formula & symmetry & case & method & remark & result \\
\hline
Si(001) with an overlayer of SiO2 & - & Si atom (bonded to 1 H at 1.49 Å and 3 Si at 2.31 to 2.53 Å; 3.9 Å from the defect's centre; 0.9 Å into the Si from the interface) at a regular Si-Si bond with added H (charge -1; 0.3 Å into the amorphous SiO2 from the interface) in a stack & r2SCAN ΔSCF on HSE06 geometries & atoms' shifts narrowly missed their lab check; one small model of the interface; the passivant doesn't stay bonded at the defect; the frozen core made Si's shifts 12% too large in test molecules & XPS binding-energy shift of Si 2p from the same atom's defect-free value -1.13 eV \\
cubic Y2O3 & Ia-3 & vacancy of O next to interstitial H, charge -1, C1 symmetry & r2SCAN & - & interatomic distance d_H–Y from the defect H, averaged over 4 adjacent Y atoms 2.301 Å; total spin moment m_spin 0 μB \\
Ni(111) clean surface & - & reaction CoCp(CO)2 → Co(C5H5)(CO)* + CO* (dissociative adsorption), 0.83 nm² supercell & r2SCAN+rVV10 & this method missed its lab check on barriers & activation barrier from the adsorbed state 0.13 eV; saddle-point energy relative to the separated reactants -2.72 eV; activation energy of the reverse reaction 0.57 eV \\
MgO & Fm-3m & Na on Mg's site next to a vacancy of O, charge 0, spin 1/2, about C4v symmetry & HSE06 & - & N↑ − N↓ summed over all Mg atoms 0.67 electrons; N↑ − N↓ summed over all Na atoms 0.11 electrons; N↑ − N↓ summed over all O atoms 0.23 electrons \\